Calculated properties

r2SCAN gives AuCu$_4$Nd in F-43m, No. 216 an ε″ (interband, 0.5 eV) of 162, an ε″ (interband, 0.75 eV) of 56, an ε″ (interband, 1 eV) of 28, an ε″ (interband, 1.25 eV) of 10, an ε″ (interband, 1.5 eV) of 5.7 and an ε″ (interband, 2 eV) of 17. r2SCAN+rVV10 gives C$_3$H$_7$ClN$_6$ in C2/m, No. 12 a splitting of the top two valence bands of 0.04 eV. r2SCAN gives Sn$_2$AgCuCa in I-4m2, No. 119 an ε″ (interband, 3 eV) of 11 and an ε″ (interband, 5 eV) of 5.7. r2SCAN gives Ir$_2$Mg$_5$Sr in Immm, No. 71 a stiffness matrix element C$_{44}$ of 15.7 GPa, a stiffness matrix element C$_{55}$ of 32.6 GPa and a stiffness matrix element C$_{66}$ of 43.5 GPa. r2SCAN predicts that SnPdAgS$_4$ in Imma, No. 74 has a N(E$_F$) including spin-orbit coupling of 0.26 per eV per atom. r2SCAN predicts that BiCoY3 in P21/m has an average spin moment m$_s$ per Co site including the moments it induces of 2.24 μ_B. r2SCAN+rVV10 gives Pt$_3$Ta$_4$S$_{16}$ in C2/m, No. 12 an atomic volume of 19.4 Å³ per atom. r2SCAN predicts that BiPt$_4$Pd$_2$ in C2/m, No. 12 has a mean atoms-in-molecules (AIM) basin volume for Pd of 15.2 Å³, a mean atoms-in-molecules (AIM) basin volume for Pt of 16.8 Å³ and a mean atoms-in-molecules (AIM) basin volume for Bi of 17.4 Å³.